Formula & Space group & Case & Theory & Remark & Result \\
\hline
Mn2AuCuN & P4/mmm, #123 & - & BEEF-vdW & - & N(E) within ~0.4 eV of EF 0.479 states/eV per atom; maximum local spin moment 3.460 μB \\
La3CuN3 & P4/mmm & - & HSE06 & - & N(E) within ~0.2 eV of EF 0.179 states/eV per atom; Voigt–Reuss–Hill shear modulus 66.35 GPa; aggregate Young's modulus Y (VRH) 168.4 GPa; elastic tensor component C11 208.6 GPa; elastic tensor component C12 79.02 GPa; elastic tensor component C13 63.25 GPa \\
Ru2Co2Ni3 & Cmmm, #65 & lattice parameters set to Fe2Co2Ni3 values & BEEF-vdW & - & total magnetic moment per atom 0.7 μ_B/atom \\
C4H4O2 & P21, #4 & ε_biax = +3% in the (001) plane & r2SCAN+D3(BJ) & - & total energy per atom referenced to zero strain 0.782 meV per atom; average in-plane stress (tensile positive) 0.396 GPa \\
Li2CaPbCl6 & R3, #146 & - & WC & doubtful: it includes the strain energy of another functional's geometry & E_form -1.8 eV per atom \\
PuGe3 & Pm-3m, #221 & - & PBEsol & not the ground state & N(E) within ~0.2 eV of EF 1.625 states/eV per atom; ⟨vF⟩ 2.121 10⁵ m/s; spin polarization near EF 61.50 %; maximum local spin moment 4.561 μB \\
ScBiO3 & Pm-3m, #221 & - & PBEsol & - & calculated bandgap 0.8 eV \\
C10H15N3S8 & P1 & - & rVV10 & - & E_form -0.1 eV per atom \\
PbHfSiO5 & C2/c, #15 & ε_biax = -1.5% in the (100) plane & r2SCAN & doubtful & me* 1.40 mₑ \\
CrCo8 & I4/mmm & - & SevenNet-0 (machine-learned potential) & - & E_form 0.0 eV per atom \\
Ti6NbAl5 & P2/m, #10 & P = 12 GPa & WC & - & N(E) within ~0.4 eV of EF 0.769 states/eV per atom \\
V2Cu & Fmmm, #69 & ε_biax = +0.8% in the (001) plane & r2SCAN & - & distance from V to its farthest first-shell neighbor 3.196 angstrom; ε⊥ (normal to the (001) plane) -0.782 % \\